| compound | case | method | remark | result |
|---|---|---|---|---|
| amorphous Al2O3 with 7.2 OH per nm² | reaction C3H9OSi* + H* → C3H10OSi at a full inhibitor layer of (diethylamino)trimethylsilane (bound by SiMe3(NEt2) + H* → SiC3H9* + C4H11N; 2.7 per nm²), 1.11 nm² cell | transition-state theory on optB88-vdW//r2SCAN+rVV10 | r2SCAN+rVV10 missed its lab check on layers' densities and losses; one patch of a glass that a learned potential made; the slab has a lower form | Arrhenius activation energy of the forward reaction (250 °C) 0.30 eV; log10 of the rate constant of the forward reaction in s⁻¹ (250 °C) 10.1; log10 of the reverse rate constant in s⁻¹ (250 °C) 12.2; Arrhenius activation energy of desorption of the gaseous product (250 °C) 1.07 eV; log10 of the rate constant of desorption of the gaseous product in s⁻¹ (250 °C) 8.3 |
| amorphous HfO2 with 6.7 OH/nm² | reaction C4H10O3P* + H* → BuPO3H2 at a full inhibitor layer of butylphosphonic acid (bound by BuPO3H2 + OH* → PC4H10O3* + H2O; 3.3 per nm²), simulation cell cross-section 1.19 nm² | transition-state theory on optB88-vdW//r2SCAN+rVV10 | r2SCAN+rVV10 missed its lab check on layers' densities and losses; an unconfirmed saddle; one patch of a glass that a learned potential made; other bonds change too; with estimated vibrations | Arrhenius activation energy of the forward reaction (250 °C) 0.63 eV; log10 of the rate constant of the forward reaction in s⁻¹ (250 °C) 7.7 |